{"compound": "YRhIn2", "space_group": "Cmcm", "system": "+1.6% biaxial strain in the (100) plane, other dimensions held", "method": "r²SCAN", "lowest optical phonon at the zone centre (negative if imaginary) [cm⁻¹]": 77.08}
{"compound": "AlSb6Y5", "space_group": "No. 146", "system": "lattice fixed to that of In5AlSb6", "method": "HSE", "calculated band gap [eV]": 1.6}